Simulation summary

diamond cubic Si (Fd-3m), Ca interstitial defect, +1 charge state, S = 1/2, near-C3v symmetry / DD-PBE0 on HSE06 geometries (remark: probably depends on the cell's size) / N↑ − N↓ summed over all Ca atoms 0.07 electrons / N↑ − N↓ summed over all Si atoms 0.93 electrons